Calculated properties

Formula, Space group, System, Functional, a [Å], Lattice parameter c [Å], Density [g/cm³], Mean NN distance [Å], Minimum first-shell coordination distance d_min of Ta [Å], Distance from tantalum to the furthest atom in its first coordination sphere [Å]
Sc2Ta2Al3, P6/mmm, -1% biaxial strain in the (0001) plane, DFT (PBEsol), 5.178, 5.288, 7.206, 2.685, 2.525, 3.245